With DFT-r2SCAN, we obtain for SrPd9Si2P3 (P63/mmc, No. 194) a net spin moment of 0.0 Bohr magnetons per atom.
With DFT-HSE06, we obtain for Tl2SrF4 (P-3m1) a calculated band gap of 4.5 eV.
With DFT-r2SCAN, we obtain for PtHgCd2 (P4/mmm, No. 123) a net spin moment of 0.0 Bohr magnetons per atom.
With DFT-r2SCAN, we obtain for HfAg (P4/nmm) a mean atomic volume of 19 Å³/atom.
With the Wannier-Mott model (on r2SCAN's masses and permittivity), we obtain for Na4ZnPCl3 (P63/mmc, No. 194) (remark: by the Wannier-Mott model) a calculated exciton binding energy included in the optical gap of 0.13 eV.
Calculations on ZnGeP2S6 (P3, No. 143) with r2SCAN+D4 yield a net spin moment of 0.0 Bohr magnetons per atom.
With DFT-r2SCAN, we obtain for Ca6BiAsN2 (Fm-3m, No. 225) a high-frequency relative permittivity of 8.65, a lowest optical phonon frequency at Γ of 26 cm^-1, a highest Γ-point phonon frequency including LO–TO splitting of 443 cm^-1 and an average polar-mode frequency ⟨ω⟩ of 104 cm^-1.
With DFT-r2SCAN, we obtain for B2 IrAl (Pm-3m) a 300 K resistivity of 8-nm-wide square nanowires calculated with the r²SCAN functional of 40.0 micro-ohm cm.
Calculations on MgRh (P-6m2, No. 187) with DFT-r2SCAN yield an enthalpy of formation of -0.3 eV atom⁻¹.
Calculations on CaPb5Sn2 (I4/mmm, No. 139) with DFT-PBE yield an enthalpy of formation of -0.1 eV atom⁻¹.
Calculations on TiW2NiB3 (Cmc21, No. 36) with r2SCAN+rVV10 yield a current spin polarisation (positive for majority spin) of 0.0 %, a r.m.s. velocity on the Fermi surface of 3.41 10⁵ m/s, a lowest plasma frequency ω_p along any direction of 2.77 eV, a ρλ product of 16.6 10⁻¹⁶ Ω m², a resistivity times electron mean free path along the axis where the product is smallest of 13.1 10⁻¹⁶ Ω m² and a resistivity scaling figure of merit ρ_0 × λ (worst axis) of 23.4 10⁻¹⁶ Ω m².
Calculations on rutile-type BeF2 (P42/mnm) (no spin) with r2SCAN+U yield a calculated band gap of 10.2 eV.